DFT results

C2As2Te in P-3m1, #164, neutral arsenic vacancy, 35 atoms per supercell, pure elements as reference / DFT-LDA (remark: doubtful: it includes the strain energy of another functional's geometry) / formation energy 3.13 eV
Sn3Ge in P-4m2, #115, neutral antisite tin on the germanium sublattice, biaxially strained by -1.6% in the (001) plane, supercell of 32 atoms, germanium-rich / GGA-PBE / formation energy -0.10 eV
Mo4S3Se2Te3 in Cm, #8, neutral molybdenum vacancy (next to 1 S, 2 Se and 3 Te), 24 atoms per supercell, pure elements as reference / DFT-LDA / formation energy 3.60 eV
Sn3GeO8 in Immm, #71, neutral oxygen vacancy (site 2 of 3), 24 atoms per supercell, pure elements as reference / SevenNet-l3i5 (machine-learned potential) / formation energy 3.94 eV
zinc-blende GaBi in F-43m, neutral Bi vacancy, 32-atom cell, Ga-rich / GGA-PBEsol / formation energy 2.27 eV
orthorhombic NaO4Cl, neutral sodium vacancy, 36 atoms per supercell, pure elements as reference / MACE-MPA-0+D3(BJ) (machine-learned potential) / formation energy 4.81 eV
CdZnTe2 in P-4m2, #115, neutral antisite zinc on the tellurium sublattice, 32 atoms per supercell, pure elements as reference / r²SCAN+SOC (remark: doubtful: it includes the strain energy of another functional's geometry) / formation energy 3.18 eV
Sn2GeSiO8 in C2/m, #12, neutral oxygen vacancy (next to 1 Ge and 2 Sn), 36 atoms per supercell, pure elements as reference / r2SCAN meta-GGA (remark: doubtful: it includes the strain energy of another functional's geometry) / formation energy 3.96 eV
PbZrTe3 in R3m, #160, neutral zirconium vacancy, 35 atoms per supercell, pure elements as reference / rev-vdW-DF2 / formation energy 3.54 eV
Ge5Si3 in Cm, #8, neutral germanium self-interstitial, supercell size: 32 atoms, chemical potential limit: Si-rich / DFT-LDA (remark: doubtful: it includes the strain energy of another functional's geometry) / formation energy 2.48 eV
KZnLaH6 in P3m1, neutral H vacancy (site 2 of 2), 54-atom cell, from the pure elements / WC (remark: doubtful: it includes the strain energy of another functional's geometry) / formation energy 1.21 eV
ZrGa2-type TiAl2, neutral carbon at an interstitial site, supercell size: 36 atoms, chemical potential limit: Ti-rich / GGA-PBEsol / formation energy 0.15 eV
W2Mo2SSe7 in P3m1, #156, neutral antisite selenium on the molybdenum sublattice (site 2 of 2), 36 atoms per supercell, pure elements as reference / PBE+D3(BJ) / formation energy 4.98 eV
rutile GeO2, neutral oxygen vacancy, supercell size: 24 atoms, chemical potential limit: O-rich / PW91 (remark: doubtful: it includes the strain energy of another functional's geometry) / formation energy 4.40 eV
Ti3PtSi4 in Pm, #6, neutral titanium vacancy (site 2 of 3), 32 atoms per supercell, pure elements as reference / r2SCAN meta-GGA (remark: doubtful: it includes the strain energy of another functional's geometry) / formation energy 1.72 eV
Ru5Pt in P-6m2, #187, neutral ruthenium vacancy (site 1 of 3), biaxially strained by +1.5% in the (0001) plane, supercell of 24 atoms, ruthenium-rich / r²SCAN+SOC (remark: doubtful: it includes the strain energy of another functional's geometry) / formation energy 2.44 eV
InGa6As2Sb5 in R3m, #160, neutral antisite arsenic on the antimony sublattice (site 2 of 5), 42 atoms per supercell, pure elements as reference / GGA-PBEsol / formation energy -0.27 eV
Ba3HfTi2O9 in Cmm2, #35, neutral copper at an interstitial site, 30 atoms per supercell, pure elements as reference / r2SCAN meta-GGA (remark: doubtful: it includes the strain energy of another functional's geometry) / formation energy 5.26 eV
HfTiTe4 in P-3m1, #164, neutral tellurium vacancy (next to 3 Hf), 24 atoms per supercell, pure elements as reference / PBE+D3(BJ) / formation energy 3.27 eV
GeSiCSn in P3m1, #156, neutral silicon self-interstitial, 32 atoms per supercell, pure elements as reference / r2SCAN meta-GGA (remark: doubtful) / formation energy 4.66 eV
PbCdSe2 in P3m1, #156, neutral antisite cadmium on the lead sublattice (site 2 of 2), 32 atoms per supercell, pure elements as reference / r²SCAN+rVV10 (remark: doubtful: it includes the strain energy of another functional's geometry) / formation energy 0.34 eV
HfMoC in P3m1, #156, neutral hafnium vacancy, 27 atoms per supercell, pure elements as reference / GGA-PBE / formation energy 4.59 eV
ScNbSi2 in Pmc21, #26, neutral silicon vacancy (next to 3 Nb, 4 Sc and 2 Si), 32 atoms per supercell, pure elements as reference / PET-MAD-S 1.6 (machine-learned potential) / formation energy 2.25 eV
SnGeO4 in Cmmm, #65, neutral antisite tin on the germanium sublattice, 24 atoms per supercell, pure elements as reference / r2SCAN meta-GGA (remark: doubtful: it includes the strain energy of another functional's geometry) / formation energy -0.06 eV
Ta3B2 in P4/mbm, #127, neutral carbon at an interstitial site, supercell size: 30 atoms, chemical potential limit: B-rich / PET-MAD-S 1.6 (machine-learned potential) / formation energy 1.14 eV
HfTiZr2O8 in I-42m, neutral Zr vacancy, 24-atom cell, from the pure elements / SevenNet-l3i5 (machine-learned potential) / formation energy 15.47 eV
Zr3Cu4Si2 in P31m, #157, neutral silicon vacancy, 27 atoms per supercell, pure elements as reference / GGA-PBEsol / formation energy 3.58 eV
NbS2, neutral sulfur vacancy in a sheet, supercell size: 36 atoms, chemical potential limit: S-rich / WC (remark: doubtful: it includes the strain energy of another functional's geometry) / formation energy 1.89 eV
HfC in I4/mmm, #139, neutral carbon vacancy, biaxially strained by +0.5% in the (001) plane, supercell of 32 atoms, hafnium-rich / GGA-PBEsol / formation energy -0.67 eV
TiNbRu4Al2 in R-3m, neutral Al vacancy, 32-atom cell, from the pure elements / PET-OMat-S (machine-learned potential) / formation energy 4.83 eV
Ge2SiN4 in Imma, neutral Ge vacancy (4-fold site), 28-atom cell, from the pure elements / PBE+D3 (remark: doubtful: it includes the strain energy of another functional's geometry) / formation energy 7.50 eV
Ge2SSe in Cm, #8, neutral germanium self-interstitial, 36 atoms per supercell, pure elements as reference / GGA-PBE (remark: doubtful: it includes the strain energy of another functional's geometry) / formation energy 2.82 eV